When gaseous TiO(OH) (name: hydroxooxotitanium) is calculated with ωB97X-D3(BJ), the Hirshfeld charge on the Ti atom is 0.77 e, the Hirshfeld charge on the lone O on the central Ti is -0.49 e, the Hirshfeld charge on the hydroxo ligand is -0.28 e, the Hirshfeld spin population on the Ti atom is 1.02, the Hirshfeld spin population on the lone O on the central Ti is -0.04 and the Hirshfeld spin population on the hydroxo ligand is 0.01.
We ran RPBE on Zr on Pt's site next to a vacancy of Pt in Pt in Fm-3m (in the lowest form on its migration path) (remark: a rival form or path lies close; the same calculation in PBEsol missed its lab check) and found that its lowest principal value of the elastic dipole (positive if it expands the crystal) is -4.0 eV, its middle principal value of the elastic dipole (positive if it expands the crystal) is -3.6 eV and its highest principal value of the elastic dipole (positive if it expands the crystal) is -3.6 eV.
We ran DD-RSH-CAM on Al_i in α-Si3N4 (remark: a lower state may be missing; a charge may not be stable; this method missed its lab check) and found that its transition level above valence band (-2/-3) is 5.58 eV and its transition level below conduction band (-2/-3) is 1.68 eV.
We ran r2SCAN-D4//ωB97X-D3(BJ) on the gas-phase ion-pair formation e⁻ + PCl4 → PCl3⁺ + Cl⁻ + e⁻ (remark: not checked against measurements) and found that its thermochemical threshold energy at 0 K is 7.17 eV.
We ran transition-state theory on rev-vdW-DF2//r2SCAN+rVV10 on the reaction HfCp(OMe)3 → Hf(C5H5)(OMe)2* + OMe* (HfCp(OMe)3 = (cyclopentadienyl)trimethoxohafnium) at a full inhibitor layer of bis(dimethylamino)dimethylsilane (bound by SiMe2(NMe2)2 → SiC4H12N* + C2H6N*; 1.3 per nm²) on bare tungsten(110) (1.48 nm² cell, gas at 10 Pa) (remark: not checked against measurements; a spectator ligand has slipped on or left its metal; an unconfirmed saddle; the inhibitors move aside, over an unknown barrier; with estimated vibrations) and found that its log10 of the rate constant of the reaction from the adsorbed state in s⁻¹ (250 °C) is -13.0.
When a Ga atom (bonded to 4 O at 1.82 to 1.93 Å) in a-InGaO (In:Ga = 3:1) (defect-free, quenched sample 3) is calculated with LAK on r2SCAN geometries (remark: such values missed their lab check; a learned potential made the glass; the sign means little, as η is near 1), the quadrupole coupling C_Q of ⁷¹Ga is 17.1 MHz.
We ran scalar-relativistic PBE0 on a pair of neutral K and Fe atoms in vacuum (lowest electronic state found, relative to the separate atoms) (remark: not checked against measurements) and found that its interaction energy (1.8 Å apart) is 2.624 eV, its interaction energy (2 Å apart) is 1.204 eV, its interaction energy (2.2 Å apart) is 0.422 eV and its interaction energy (2.4 Å apart) is -0.039 eV.
We ran HSE on an O atom (bonded to 2 Al at 1.87 to 1.92 Å and 2 Hf at 2.17 to 2.21 Å; 0.4 Å into the orthorhombic HfO2 from the interface) in a stack of orthorhombic HfO2(100) on amorphous Al2O3 (remark: one small model of the interface) and found that its intrinsic-atomic-orbital (IAO) charge of O (ground state) is -0.82 e.
When an unsupported (110) film with a thickness of 1.88 nm, made of Al3 Sc1 in #221 (13 atomic layers, both faces Al-terminated) is calculated with r²SCAN (remark: this method missed its lab check on elements' work functions), the work function is 4.10 eV.
We ran r²SCAN on an O atom (bonded to 3 Ga; 2.83 Å from the defect) at an O vacancy holding one H (charge -1; as H on metal; the missing O was bonded to 3 Ga; nearest metals Ga at 1.8 Å, Ga at 1.9 Å, Ga at 2.2 Å, Ga at 3.3 Å and Ga at 3.9 Å) in a-InGaO (In:Ga = 1:5) (remark: such values missed their lab check; a learned potential made the glass; metals trap two of the electrons, and in HSE06 such forms are almost never as stable as charge +1) and found that its quadrupole coupling C_Q of ¹⁷O is 4.30 MHz and its field-gradient asymmetry η is 0.37.
When V_Al-H_i in 2H-AlN (charge +1, spin 3/2, about Cs symmetry, nucleus: Al with 4 N at 1.87 to 1.88 Å, 1.88 Å from the atom with the most spin, mean of 2 alike, the higher in isotropic coupling's size of 2 such) is calculated with DD-PBE0 on HSE06 geometries (remark: a state with opposed spins is lower; the ground state is unsure; the isotropic part lacks core polarization), the isotropic ²⁷Al hyperfine coupling a is -9.45 MHz and the axial ²⁷Al hyperfine coupling b (A∥ = a + 2b) is 0.37 MHz.
When a Ga atom (bonded to 4 O; 3.40 Å from the defect) at an O vacancy (charge +2; the missing O was bonded to 1 In, 1 Ga and 1 Zn; nearest metals Zn at 2.4 Å, In at 2.5 Å, Ga at 2.8 Å, Zn at 3.1 Å and Zn at 3.3 Å) in amorphous In-Ga-Zn oxide (In:Ga:Zn = 1:3:2) is calculated with LAK on r2SCAN geometries (remark: such values missed their lab check; a learned potential made the glass; the sign means little, as η is near 1), the quadrupole coupling C_Q of ⁷¹Ga is 23.2 MHz.
We ran transition-state theory on ωB97M-V//r2SCAN+rVV10 on bis(ethylcyclopentadienyl)ruthenium adsorbed on a full inhibitor layer of butylphosphonic acid (bound by BuPO3H2 + OH* → PC4H10O3* + H2O; 4.5 per nm²) on hydroxylated monoclinic ZrO2(-111) with 4.5 bridging OH nm⁻² (1.33 nm² cell, gas at 10 Pa) (remark: not checked against measurements; the reference layer relaxed to a lower form; with estimated vibrations) and found that its log10 of the equilibrium fractional coverage by the intact molecule, ignoring reactions (250 °C) is -5.8.
We ran r²SCAN on an extra La atom in amorphous Ru50Ta50 (relaxed from the largest voids, mean over sites) (remark: a learned potential made the glass) and found that its Bader charge of La (at rest) is 1.01 e, its Bader volume of La (at rest) is 18.9 Å³, its magnetic moment of La (at rest) is 0.0 μB and its distance from La to its nearest atom (at rest) is 2.66 Å.
When Ti_i in B-Ta2O5 in #15 is calculated with DD-RSH-CAM (remark: a lower state may be missing; a charge may not be stable; a further charge may be stable; this method missed its lab check), the lowest stable charge is 0.00 e.
When gaseous Sc(OMe)3 (name: trimethoxoscandium) is calculated with r2SCAN-D4//ωB97X-D3(BJ) (remark: not checked against measurements), the vertical ionization energy is 8.42 eV, the adiabatic ionization energy is 8.53 eV, the adiabatic electron affinity is 0.39 eV and the anion vertical detachment energy is 0.54 eV.
When OH⁻-induced splitting of In(OH)2(H2O)-PH2 (InP model cluster) at its In–P bond under aqueous conditions (3 further explicit waters, etchant at 1 mol/L, an alternative to the lowest path found, hydrolysis) is calculated with r2SCAN-D4/SMD//B3LYP-D4 (remark: this method missed its lab check; the metal has fewer neighbors than in many solids, so may react far more easily than its film; the metal may hold too few waters; ωB97M-V's barriers on metals are below measured ones), the Gibbs energy barrier at 25 °C (largest rise from the reactants or any minimum reached first) is 111.9 kJ/mol.
When gaseous InMe2(CH2SiMe3) (name: dimethyl(trimethylsilylmethyl)indium) is calculated with ωB97M-V without VV10//ωB97X-D3(BJ), the dipole moment is 0.26 D.
We ran r2SCAN-D4//ωB97X-D3(BJ) on the gas-phase dissociative electron attachment e⁻ + TaF5(OMe2) → TaF4(OMe2) + F⁻ (remark: not checked against measurements) and found that its thermochemical threshold energy at 0 K is 3.13 eV.
When SiMe3(OMe) adsorbed on fluorinated α-Al2O3(0001), with 15.3 bridging F per nm² (coverage 0.73 per nm², intact) is calculated with RPBE-D3//r2SCAN+rVV10 (remark: not checked against measurements), the adsorption energy (negative if bound) is -0.42 eV.
We ran HSE06 on r2SCAN+rVV10 geometries on a vacuum-separated Hf0.5Zr0.5O2 (112) slab containing 7 cation planes and constructed from the tetragonal structure (space group P42/nmc) (indexed on a 3.6 × 3.6 × 5.2 Å cell, Hf and Zr in alternate planes, bare) (remark: not checked against measurements; the film left that phase as it relaxed, and what it became depends on the search) and found that its excess energy per surface area (mean of both faces, relative to the crystal) is 1.479 J/m², its energy relative to the bulk monoclinic (P21/c) phase is 608.3 meV per cation and its magnitude of the difference between its faces' vacuum levels is 0.01 eV.
We ran RPBE ΔSCF on r2SCAN+rVV10 geometries on a surface Mo atom (bonded to O and 10 Mo, and to C of the adsorbate; 1.0 Å below the adsorbate-free surface's top heavy atom) beside reacted InMe3 (split into CH3In (on Mo) and 2 × CH3 (on Mo)) on Mo(110)-(2×1)-O (θ = 1/2, 3-fold hollow sites) (coverage 0.89 per nm²) (remark: its lab check passed, but had no case like this; other products may be lower) and found that its core-level Mo 3d5/2 binding energy (from the Fermi level, calibrated to one measured line) is 228.10 eV and its core-level Mo 3d5/2 binding-energy shift (relative to the substrate's own line) is 0.21 eV.
When Mg_Ga in wurtzite GaN in #186 is calculated with DD-RSH-CAM (remark: this method missed its lab check on levels), the zero phonon line (electron capture at charge 0) is 2.95 eV, the relaxation energy (electron capture at charge 0) is 0.59 eV, the mean phonon energy (electron capture at charge 0) is 58 meV, the lower bound on the Huang Rhys factor (electron capture at charge 0) is 10.2, the classical barrier to nonradiative capture (electron capture at charge 0) is 2.36 eV and the emission peak if radiative (electron capture at charge 0) is 2.36 eV.
When the reaction Co(acac)3(g) + Al(CH3CH(CH2)CH3)3(g) → CoAl(s) + 3 CH3C(CH2)CH3(g) + 3 CH3CCH(g) + 6 CO(g) + 6 H2(g) (acac: acetylacetonate) is calculated with r2SCAN+rVV10//rev-vdW-DF2 (remark: this method missed its lab check, putting depositions too far uphill), the electronic reaction energy is 17.93 eV, the reaction free energy with each gas at 1 bar (200 °C) is 4.25 eV, the reaction free energy with each gas at 1 bar (300 °C) is 1.84 eV and the reaction free energy with each gas at 1 bar (400 °C) is -0.57 eV.
We ran r2SCAN+rVV10 on polar orthorhombic HfO2 (space group 29) with cation-site Ba at 3.12% and compensating O vacancies on 1.56% of the O sublattice ((111) film at 0% biaxial strain, one quasi-random Hf31BaO63 cell, single domain, axis 1 the long one and 3 along the polarization as counted from fluorite) and found that its clamped-ion piezoelectric constant e33 is 0.58 C/m², its internal-strain part of the piezoelectric constant e33 is -2.02 C/m² and its clamped-ion elastic constant C33 is 439 GPa.
When the gas-phase protolysis SiH3N(CH3)2 + HCl → SiH2ClN(CH3)2 + H2 is calculated with PBE0-D3(BJ)//ωB97X-D3(BJ), the reaction enthalpy at 298 K is -100.8 kJ/mol.
We ran RPBE//r2SCAN+rVV10 on the ligand transfer O* + SOCl2 → O-SOCl* + Cl*, which hands Cl to a top Ga atom (originally bonded to 3 O) on clean β-Ga2O3(010) (1.37 nm² cell) (remark: not checked against measurements; a barrierless path may exist; the surface is metastable, as it has a lower form) and found that its activation barrier (from the adsorbed state) is 0.03 eV, its transition-state energy (relative to the separated reactants) is -0.08 eV and its reverse barrier is 1.38 eV.
We ran scalar-relativistic r2SCAN on a pair of neutral Be and Ne atoms in vacuum (lowest electronic state found, relative to the separate atoms) (remark: not checked against measurements) and found that its interaction energy (0.6 Å apart) is 81.88 eV, its interaction energy (0.7 Å apart) is 46.21 eV, its interaction energy (0.8 Å apart) is 26.35 eV, its interaction energy (0.9 Å apart) is 15.31 eV, its interaction energy (1 Å apart) is 9.161 eV and its interaction energy (1.1 Å apart) is 5.716 eV.
When the gas-phase dissociative ionization e⁻ + C6F5 → C6F4 (SMILES Fc1c#cc(F)c(F)c1F) + F⁺ + 2 e⁻ (parent molecule: pentafluorophenyl radical) is calculated with PBE0-D3(BJ)//ωB97X-D3(BJ) (remark: not checked against measurements), the thermochemical threshold energy at 0 K is 21.51 eV.
When Sn_Ga-V_Ga in Ga1 In1 O4 Zn1 in #10 (Ga and Zn ordered in rows, charge -1, spin 1/2, about C1 symmetry, nucleus: Ga with 5 O at 1.85 to 2.21 Å, 1.88 Å from the atom with the most spin) is calculated with r2SCAN on HSE06 geometries (remark: this charge is never the stable one; the isotropic part lacks core polarization; in a test radical the isotropic part was over 25% off the all-electron value), the isotropic ⁶⁹Ga hyperfine coupling a is -86.7 MHz and the axial ⁶⁹Ga hyperfine coupling b (A∥ = a + 2b) is -0.93 MHz.
We ran r2SCAN+rVV10 on TiN(111), with a full layer of O in the places of the next N, after adsorbing 19.4 F per nm² (0.93 nm² cell) (remark: a rebuilt layer, which a real surface needn't reach) and found that its number of broken back bonds in the cell is 36.
We ran r2SCAN+rVV10 on one Mg atom on free-standing monolayer h-BN with a 21.8° tilt boundary of pentagons and heptagons, with B-B bonds (where it lands from above) (remark: this method missed its lab check) and found that its height above the sheet's mid-plane is 2.96 Å.